PBEsol run on Co2NiCuAl4 (P4mm), Pd at the Ni position, 1-in-4 replacement finished: substitution energy = -0.22 eV
LDA run on Ti2InN (P63/mmc), Fe substituting for Ti, 1 in 16 (remark: doubtful: it includes the strain energy of another functional's geometry) finished: substitution energy = 2.84 eV
PBEsol run on Y4Sb3Bi (Pm-3m), Te at the Bi position, 1-in-4 replacement (remark: doubtful) finished: substitution energy = -1.28 eV
HSE06 run on CaPt4Ga6 (P-6m2), Hg substituting for Ga (5-fold site), 1 in 18 finished: substitution energy = 1.33 eV
MACE-MPA-0 (machine-learned potential) run on stannite Cu2CdSiTe4 (I-42m), Hf substituting for Cd, 1 in 4 finished: substitution energy = 0.85 eV
SCAN+rVV10 run on D019 Ti3In, W at the Ti position, 1-in-18 replacement (remark: doubtful: it includes the strain energy of another functional's geometry) finished: substitution energy = 0.58 eV
PET-OMAD-S+D3(BJ) (machine-learned potential) run on SrAg2SiTe4 (I222), Ga at the Si position, 1-in-4 replacement finished: substitution energy = -0.53 eV
PBEsol run on Nb3Te4 (P63/m), Au at the Nb position, 1-in-12 replacement finished: substitution energy = 1.77 eV